Q: What does r2SCAN+rVV10 give for a C atom (bonded to 3 H and N; one of 8 alike) of intact adsorbed Ti(NMe2)4 on silicon (100) surface in the 2×1 reconstruction with one fluorine atom bonded to each dimer atom (areal coverage of 0.85 per square nanometer) (remark: partly dissociated, with a bond stretched by over 18%; at best metastable, as a reacted form is lower)?
A: The smallest bond length d(C–H) is 1.09 Å, the d_max(C–H) is 1.10 Å, the internuclear distance of the carbon-nitrogen bond is 1.45 Å and the z coordinate relative to the highest non-hydrogen atom of the slab without adsorbate is 3.9 Å.

Q: What does r2SCAN on HSE06 geometries give for a defect pair of La at the Zr position and a vacancy on the O sublattice in ordered Hf₀.₅Zr₀.₅O₂ (Pc, no. 7) (polar orthorhombic phase, Hf and Zr in alternate (001) planes, charge 0, spin 1/2, on the O site with 1 Hf and 2 Zr at a mean 2.11 Å, about C1 symmetry, nucleus: O with 2 Zr at 2.05 to 2.28 Å and 2 Hf at 2.13 to 2.25 Å, 5.48 Å from the atom with the most spin)?
A: The ¹⁷O NQCC is -1.10 MHz and the spin density integrated over the atom's Voronoi cell is 0.011 electrons.

Task: estimate the DFT (LDA) result for Sc,Cl-codoped polar orthorhombic ZrO₂ (Pca2₁) with Sc on 6.25% of cation sites and Cl on 3.12% of anion sites (fully relaxed, single Zr₃₀Sc₂O₆₂Cl₂ SQS).
Answer: ε_r^S (static, mean) 24.9, ε_aa(0) at fixed strain, a being the long axis 21.8, constant-strain static dielectric constant, b-axis component 26.5 and static dielectric constant along the polar c axis at fixed strain 26.5

Q: What does PBE0-D3(BJ)//ωB97X-D3(BJ) give for the ligand redistribution HfCl₄(g) + Ga(CH₃)₃(g) → Hf(CH₃)Cl₃(g) + Ga(CH₃)₂Cl(g) (remark: not checked against measurements)?
A: The reaction enthalpy ΔH_r (298 K) is 32.9 kJ/mol.

Task: estimate the r2SCAN ΔSCF on r2SCAN+rVV10 geometries result for a surface Zr atom (bonded to 6 O, and to O of the adsorbate; 1.6 Å below the adsorbate-free surface's top heavy atom) beside intact adsorbed CO2 on hydroxylated monoclinic ZrO₂ (1̄11) facet with 4.5 μ-OH groups per nm² (areal coverage of 0.75 per square nanometer) (remark: its lab check passed, but had no case like this; its calibration, in a metal, may not carry over; a bond of the surface opens; less sure for a transition metal in a compound).
Answer: binding energy E_b of the zirconium 3d5/2 level with respect to the vacuum level of the surface without adsorbates (calibrated to one measured line) 186.18 eV

Task: estimate the B3LYP-D4/C-PCM result for the transition state in the aqueous cleavage of the Ge-Ge bond of GeH2-Ge on an edge of a ten-atom cage cut from germanium and capped with H, as on a (100) face (a cluster model of germanium) by HF (3 further explicit waters, etchant at 1 mol/L, direct path with no adduct; at this point: Ge-F forms, Ge-Ge breaks and 4 H transfers).
Answer: Ge–Ge distance to the leaving group 3.503 Å, magnitude of the imaginary frequency ν‡ 1335 cm^-1, germanium–fluorine separation along the forming bond 1.869 Å and bond angle between the attacking and departing groups 173 °

Q: What does r2SCAN+rVV10 give for Gd:Hf₀.₅Zr₀.₅O₂ in the antipolar Pbca phase, 12.5 cation% Gd, with compensating V_O on 3.12% of O sites (0% biaxial strain relative to the polar phase's (001) plane, lowest-energy orientation for this phase, one Hf₁₄Zr₁₄Gd₄O₆₂ SQS cell)?
A: The effective coordination number of Gd is 6.7, the average bond distance of Gd to its bonded neighbors is 2.318 Å, the effective coordination number of Hf is 6.6, the average bond distance of Hf to its bonded neighbors is 2.127 Å, the effective coordination number of Zr is 6.6 and the average bond distance of Zr to its bonded neighbors is 2.145 Å.

Task: estimate the DFT (r2SCAN) result for the Ru-Ti pair (Ru on Cu's site and Ti on Cu's site) in Cu (Fm-3m) (108-site supercell).
Answer: pair separation r(Ru–Ti) for the most stable structure identified 2.34 Å

Task: estimate the rev-vdW-DF2 result for HfH(NH2)CpCl2 adsorbed on Hf/N-terminated HfN(100) (remark: this method missed its lab check).
Answer: E_f [Hf(s)/CH₄(g)/HCl(g)/NH₃(g)/H₂(g) references] -3.04 eV

Task: estimate the ωB97M-V/SMD//B3LYP-D4 result for HF-mediated Ge–Si bond scission in the SiGe model cluster Ge(SiH₃)(OH)₂-SiH₃ in water (1 M etchant, 4 more waters treated explicitly, associative channel, distinct from the lowest-lying path found) (remark: this method missed its lab check; ωB97M-V's barriers for Ge and SiGe are far above those from measured etch rates).
Answer: ΔG‡ at 25 °C (maximum rise in G from the reactants or any prior minimum) 149.3 kJ/mol

Q: What does optB88-vdW//rev-vdW-DF2 give for the WOF₃–F bond-breaking step WOF₄* → WOF₃* + F* on Si-terminated t-WSi₂(112) with 4.8 CH₃ nm⁻² preadsorbed (1.24 nm² surface supercell) (remark: the same calculation in rev-vdW-DF2 missed its lab check on clean surfaces' barriers; the layer rearranges into a higher form than its reference, and a lower one may exist)?
A: The transition-state energy relative to the adsorbed reactant is 1.14 eV and the transition-state level on the energy profile, with the gas-phase reactant as zero is 0.64 eV.

Task: estimate the DFT (r2SCAN) result for N on O's site in PbZrO3 (Pbam) (on the 4f site with 2 Zr neighbours at a mean 2.05 Å) (remark: this charge state isn't settled).
Answer: Bader charge on N for defect charge state q = +5 0.39 e, Bader charge on N for defect charge state q = +2 -0.61 e and Bader charge on N for defect charge state q = -1 -1.66 e

Q: What does HSE06 on r2SCAN geometries give for an O atom (bonded to 3 In; 2.80 Å from the defect) at an O vacancy holding one H (charge +1; as H on metal; the missing O was bonded to 4 In; nearest metals In at 2.1 Å, In at 2.2 Å, In at 2.2 Å, In at 2.4 Å and In at 3.8 Å) in amorphous In-Zn-O with In:Zn = 5:1 (remark: such values missed their lab check; a learned potential made the glass; includes a lasting rearrangement of the glass)?
A: The ¹⁷O NMR quadrupolar coupling parameter C_Q is 6.49 MHz.

Task: estimate the DFT (r2SCAN) result for Sn diffusion by exchange with a vacancy in tantalum carbide (Ta₂C) (P3̄m1, no. 164) (Ta-site substitutional–vacancy pair, vacancy also on the Ta site).
Answer: Sn magnetic moment at the saddle point 0 μ_B, defect relaxation volume in the saddle-point configuration 0.3 Å3, shortest Sn-C interatomic distance at the saddle point 2.37 Å and shortest Sn-Ta interatomic distance at the saddle point 2.82 Å

Q: What does r2SCAN on HSE06 geometries give for a defect pair of C at the B position and O at the N position in c-BN (charge -1, spin 1/2, about Cs symmetry, nucleus: O with 3 B at 1.46 to 1.52 Å, part of the defect, 2.1 Å from the atom with the most spin) (remark: in a test radical the isotropic part was over 25% off the all-electron value)?
A: The ¹⁷O Fermi contact term is -47.2 MHz and the anisotropic ¹⁷O hyperfine coupling constant b (A∥ = a + 2b) is -11.1 MHz.

Q: What does DFT (PBEsol) give for the band of the C-O stretch of O bonded to C and Ru (the higher in wavenumber of 2 such; one mode per cell) at the reacting site before the step W(CO)5* → W(CO)4* + CO* (earlier: W(CO)6 dissociates at its bond to CO) on adsorbate-free Ru(0001) (1.0 nm² supercell) (remark: such values missed their lab check in r2SCAN+rVV10)?
A: The harmonic frequency is 1508 cm^-1.